Simulation summary

| Compound | Space group | System | Method | Remark | Result |
|---|---|---|---|---|---|
| CsKPF₆ | P3m1 | - | SevenNet-0 (machine-learned potential) | without LO-TO splitting | top optical phonon 760 cm-1 |
| Hf₂CrMn₃ | R-3m | - | MACE-MPA-0 (machine-learned potential) | - | volume 15 Å³/atom |
| ordered PbCdSe₀.₅Te₁.₅ | Pm | - | DFT-LDA | - | hole mass (harmonic mean over directions) 0.694 m_e |
| Ga₂BAs₃ | P3m1 | - | DFT (PBEsol) | - | lattice constant a 3.797 Å; lattice constant c 9.415 Å; density 5.296 g/cm³; mean distance to the nearest neighbour 2.259 Å |
| ZrCu₂Ga₂ | I4/mmm | - | MACE-MPA-0 (machine-learned potential) | without LO-TO splitting | top optical phonon 257 cm-1 |
| Fe3Co4Ge | P4/mmm | at 4 GPa | HSE06 hybrid DFT | - | net moment 2.0 μB/atom |
| ordered Hg₀.₅Zn₀.₅S | Pmc2₁ | - | DFT (PBEsol) | - | transverse speed of sound in a polycrystal 1.937 km/s; elastic Debye temperature 231.1 K |
| RbAgO₂ | Pmmm | in the unit cell of KAgO₂ | SevenNet-l3i5+D3(BJ) (machine-learned potential) | without LO-TO splitting | top optical phonon 563 cm-1 |